Calculated properties

Crystal  Space group  Case  Theory  Remark  Result
TaW2Mo  P4mm  -  PET-OMat-S (machine-learned potential)  -  shear modulus (VRH average) 104.4 GPa; Hill-averaged Young's modulus 276.1 GPa; elastic stiffness c11 426.5 GPa; elastic stiffness c12 177.7 GPa; elastic stiffness c13 176.1 GPa; elastic stiffness c33 417.8 GPa
Sr5Au2Ag  Fmmm  indium substituting for gold (site 2 of 2), site fraction 1/8  SOGGA11  -  DOS within ~0.4 eV of E_F 0.777 states/eV per atom
wurtsalt ZnZrN2  P3m1  (11-20) surface, 8.2 Å film  PET-MAD-S 1.6 (machine-learned potential)  -  surface energy σ 1.65 J m-2
K2PdO2  Cmc21  barium substituting for potassium (18-fold site), site fraction 1/12  HSE12  -  theoretical max. energy gap near E_F 1.794 eV; theoretical E_gap (HOMO-LUMO) 1.179 eV; M_tot per cell 1 μ_B; largest on-site spin moment 0.416 μ_B
CoPdAs6  C2/m  neutral O interstitial, 32-atom cell  AM05  doubtful  DOS within ~0.4 eV of E_F 0.366 states/eV per atom
Mn2CoO6  P-31m  -  HSE03  doubtful  largest on-site spin moment 2.997 μ_B
Zn8SSe7  P3m1  neutral zinc vacancy (site 3 of 8), relative to the pure elements, supercell of 48 atoms  PET-OMat-S (machine-learned potential)  -  ΔE_f 2.88 eV
ZrSe2  R-3m  sheet, 3 layers  r2SCAN+D3(BJ)-ATM  doubtful  electron effective mass m* 0.39 m_e
NbMo3As6  Cm  neutral arsenic vacancy (site 4 of 6), relative to the pure elements, supercell of 30 atoms  PBEsol  -  ΔE_f 3.04 eV
Ti2AgAl3  R-3m  Si substituting for Al, 1 in 12  PBEsol  -  DOS within ~0.4 eV of E_F 0.832 states/eV per atom; largest on-site spin moment 0.000 μ_B
Cs2CuMnI6  I4/mmm  -  M06-SX  -  magnetization M 0.40 μB/atom
SrAu2AgZn2  P-3m1  neutral gold on the silver site, 36-atom supercell  BLYP  doubtful  DOS within ~0.4 eV of E_F 0.397 states/eV per atom
BaAu4As2  -  (100) film, about 12 Å thick (on the ordered crystal's own axes), with Ag for the outermost Au  r2SCAN  -  workfunction 3.52 eV
Cs3Bi2Cl9  P321  -  MS0  doubtful: it includes the strain energy of another functional's geometry  E_form -1.58 eV per atom
InGa4As5  Cm  -  HSE06  -  lattice constant a 13.52 Å; b 4.076 Å; cell parameter along the c axis 9.991 Å; ρ 5.323 g cm⁻³; average nearest-neighbour interatomic distance 2.475 Å; lattice angle β of the conventional cell 119.4 °
CaPd2Sn  P63/mmc  (10-10) surface, 11.8 Å film  SevenNet-0 (machine-learned potential)  -  surface energy σ 0.96 J m-2